DFT results

crystal & space group & method & calculated band gap [eV] \\
\hline
calcium bismuth chloride CaBi2Cl2 & P-3m1 & HSE06 & 0.00 \\